First-principles data

| Compound | Case | Method | Remark | Minimum Cl–Co bond distance to the substrate [angstrom] | Cl-Co bond length to surface (max) [angstrom] | Perpendicular height above the outermost heavy atom of the adsorbate-free substrate [angstrom] |
|---|---|---|---|---|---|---|
| bare Co(0001) surface | Cl atom (bonded to 3 Co of the surface; one of 2 alike) of reacted BCl3 (split into BCl (on Co) and 2 × Cl (on Co)), adsorbed at a surface density of 1.19 × 10¹⁴ per cm² | r2SCAN+rVV10 | other products may be lower | 2.32 | 2.36 | 1.9 |